crystal & space group & system & functional & result \\
\hline
BaSnF6 & Fm-3m & -0.8% biaxial strain in the (111) plane & PET-MAD-S 1.6+D3(BJ) (machine-learned potential) & energy relative to the unstrained cell 0.056 meV/atom; mean in-plane stress, positive in tension -0.081 GPa \\
kesterite-type CZTSe & - & -1% uniaxial deformation along [100] & PET-OMat-S (machine-learned potential) & energy relative to the unstrained cell 0.298 meV/atom; uniaxial stress, positive in tension -0.387 GPa \\
SnGe$_5$SeTe$_5$ & Cm, monoclinic & uniaxial [001] strain of +3%, laterally clamped & PET-OMat-S (machine-learned potential) & energy relative to the unstrained cell 5.143 meV/atom; uniaxial stress, positive in tension 1.866 GPa \\
Al$_2$TeO$_6$ & P-31m, trigonal & biaxial ε$_∥$ = -1.5%, (11-20) plane & PET-OMAD-S (machine-learned potential) & energy relative to the unstrained cell 6.130 meV/atom; mean in-plane stress, positive in tension -6.966 GPa \\
Pb$_5$HgS$_6$ & C2/m, monoclinic & biaxial ε$_∥$ = +0.8%, (001) plane & PET-MAD-S 1.6 (machine-learned potential) & energy relative to the unstrained cell 0.776 meV/atom; mean in-plane stress, positive in tension 0.595 GPa \\
Bi$_2$TeO$_6$ & Cmce, orthorhombic & biaxial ε$_∥$ = -1%, (100) plane & PBEsol & energy relative to the unstrained cell 2.157 meV/atom; mean in-plane stress, positive in tension -2.319 GPa \\
VRhCoIr & Pmmm, orthorhombic & biaxial ε$_∥$ = +1.6%, (001) plane & PET-OMat-S (machine-learned potential) & energy relative to the unstrained cell 8.576 meV/atom; mean in-plane stress, positive in tension 6.437 GPa \\
LuSF & R-3m & +1.12% shear strain between [0001] and [11-20] & PET-OMat-S (machine-learned potential) & energy relative to the unstrained cell 0.192 meV/atom; shear stress 0.305 GPa \\